Formula; System; Method; Remark; Adatom detachment energy (one atom, final state an isolated adatom) [eV]
supported Au_6 cluster on a single layer of MoSe2; lowest form found, unreacted with the surface; PBEsol; "the same calculation in r2SCAN+rVV10 missed its lab check; the program warned about an electronic state"; 2.27
a 6-atom Mg cluster on bare ZrN(100); lowest form found, unreacted with the surface; RPBE; "the same calculation in r2SCAN+rVV10 missed its lab check; a larger cell may hold a lower, longer shape; the program warned about an electronic state"; 0.98
supported Nb_4 cluster on a single layer of MoTe2; lowest form found, unreacted with the surface; rev-vdW-DF2; "the same calculation in r2SCAN+rVV10 missed its lab check; rests on an intact structure that is metastable against reacting with the surface; the program warned about an electronic state"; 3.13
Ta_3 on clean β-Si3N4(0001); lowest form found, unreacted with the surface; PBEsol; "the same calculation in r2SCAN+rVV10 missed its lab check; an atom lies within the surface; the intact adatom is only metastable; rests on an intact structure that is metastable against reacting with the surface; the surface is metastable, as it has a lower form"; -0.74